First-principles data

ωB97M-V/C-PCM//B3LYP-D4 gives Si-F hydrolysis of Si(SiH3)3-F by H2O (halogen-etched Si cluster model, aqueous) (with 1 more explicit water, in pure H2O, direct path bypassing any adduct) (remark: this method missed its lab check) a complexation free energy at 25 °C (reactant complex minus separated reactants) of 15.2 kJ mol⁻¹, a relative Gibbs energy of the TS at 25 °C (Si-O formation, Si-F cleavage and 2 H transfers, separated reactants = 0) of 104.0 kJ mol⁻¹ and a relative Gibbs energy of the post-reaction complex (25 °C, separated reactants as zero) of 29.0 kJ mol⁻¹.
r2SCAN predicts that the carbon-yttrium pair (C_{O}–Y_{Hf}) in monoclinic HfO2 (space group P21/c) (charge +2, at a 3-fold site of O, C1 symmetry, local vibrational mode: the 2nd highest of 2, mainly a stretch of O-C) (remark: its lab check passed, but had no case like this) has a vibrational frequency in the harmonic approximation of 897 1/cm, a harmonic frequency with ¹³C substituted for ¹²C at the defect C atom of 876 1/cm and a harmonic vibrational frequency with ¹⁸O substituted for ¹⁶O at an O site 1.43 Å from the defect C atom of 883 1/cm.